DFT results

[transition-state theory on optB88-vdW//r2SCAN+rVV10] clean (0001) surface of ruthenium, reaction [C5H14NSi]* + Ru(EtCp)2 → EtCp* + [C5H14NSi]Ru(EtCp)* (Ru(EtCp)2 = bis(ethylcyclopentadienyl)ruthenium) at a full inhibitor layer of (dimethylamino)trimethylsilane (bound by SiMe3(NMe2) → SiC5H14N* + ½ H2; 1.9 per nm²), A = 1.57 nm², P = 10 Pa (remark: not checked against measurements; from a constrained structure, not a true saddle; with estimated vibrations): log10 of the rate constant from the adsorbed state in s⁻¹ at 250 °C = -31.2
[transition-state theory on rev-vdW-DF2//r2SCAN+rVV10] W(110), with half a layer of O in threefold hollows (2×1), reaction Ru(EtCp)2 → C14H17Ru* + H* (by C-H scission, with the H going to the surface's O; Ru(EtCp)2 = bis(ethylcyclopentadienyl)ruthenium), 1.13 nm² cell, gas at 10 Pa (remark: this method missed its lab check on sticking probabilities; the product can fall back, so it assumes a further step that takes 1 s; with estimated vibrations): log10 of the net rate per site in s⁻¹ at 150 °C, ignoring competing reactions = -6.7, log10 of the net rate per site in s⁻¹ at 250 °C, ignoring competing reactions = -8.1, log10 of the net rate per site in s⁻¹ at 350 °C, ignoring competing reactions = -9.1, log10 of the net rate per site in s⁻¹ at 450 °C, ignoring competing reactions = -9.8
[transition-state theory on HSE06-D3(BJ)//r2SCAN+rVV10] Si0.5Ge0.5(100), with OH on each dimer's Si and H on its Ge, on alternate sides of the row, reaction MoO2Cl2 → MoO2Cl* + Cl* (opening one of the surface's Si-Ge bonds), 1.22 nm² cell, gas at 10 Pa (remark: r2SCAN+rVV10 missed its lab check on sticking probabilities; a lower, reacted state exists; a structure isn't fully relaxed; its electronic state is in doubt; one random arrangement of the alloy; other bonds change too; the product can fall back, so it assumes a further step that takes 1 s; with estimated vibrations): log10 of the net rate per site in s⁻¹ at 150 °C, ignoring competing reactions = -1.6, log10 of the net rate per site in s⁻¹ at 250 °C, ignoring competing reactions = -4.0, log10 of the net rate per site in s⁻¹ at 350 °C, ignoring competing reactions = -5.6, log10 of the net rate per site in s⁻¹ at 450 °C, ignoring competing reactions = -6.7
[r2SCAN+rVV10] TiN(111) surface with a full O monolayer at bulk-continuation N sites, one in three O present as O-H, tetrakis(dimethylamido)hafnium adsorbed on a full inhibitor layer of 3-hexyne (bound by hexyne + H* → C6H11*; 3.1 per nm²), less one molecule per cell,, A = 1.62 nm² per cell (remark: not checked against measurements): adsorption energy for molecular (undissociated) adsorption, negative if favorable = -0.61 eV